Computed values

At the HSE06 level, Te replacing O in monoclinic HfO2 (3-coordinate O site, mean O–Hf bond length 2.08 Å, spin-only moments 0 μB (charge 0) and 1 μB (charge -1)) (remark: such energies were too low in their lab check) shows a vertical excitation energy from the defect level to the CBM, initial charge state -1 of 1.25 eV.